First-principles data

According to r2SCAN, orthorhombic Nb2Si(001) surface (Pnma) (terminated by Nb over Si) has an outward relaxation of surface Nb atoms relative to the slab center of -0.38 angstrom.
At the r²SCAN+U level, the (001) surface of KNa2FeO3 (Pnma) (ending in 2 Na over O) shows an outward relaxation of surface Na atoms relative to the slab center of -0.28 angstrom.
According to r2SCAN, hexagonal ScCo3B2(0001) surface (P6/mmm) (terminated by half a plane of ScB2 over 3 Co) has an outward relaxation of surface Sc atoms relative to the slab center of -0.08 angstrom and an outward relaxation of surface B atoms relative to the slab center of -0.28 angstrom.
At the r²SCAN+U level, tetragonal nickel niobate(001) surface (P4_2/mnm) (terminated by half a plane of NiO2 over NbO2) shows an outward relaxation of surface Ni atoms relative to the slab center of -0.22 angstrom and an outward relaxation of surface O atoms relative to the slab center of -0.13 angstrom.
At the r2SCAN level, monoclinic Na2UTe2O10(100) surface (C2/m) (terminated by Na over O) shows an outward relaxation of surface Na atoms relative to the slab center of -0.40 angstrom.
At the r2SCAN level, orthorhombic ScMg3Au2(010) surface (Pmc2_1) (terminated by Mg over Au) shows an outward relaxation of surface Mg atoms relative to the slab center of -0.27 angstrom.
According to r2SCAN, the (10-11) surface of AlB2-type MnB2 (P6/mmm) (ending in B over Mn) has an outward relaxation of surface B atoms relative to the slab center of -0.08 angstrom.
At the r²SCAN+U level, orthorhombic MgMo2O5(100) surface (Cmcm) (terminated by half a plane of MgMo2O5 over MgMo2O5) shows an outward relaxation of surface Mg atoms relative to the slab center of -0.16 angstrom and an outward relaxation of surface Mo atoms relative to the slab center of -0.02 angstrom.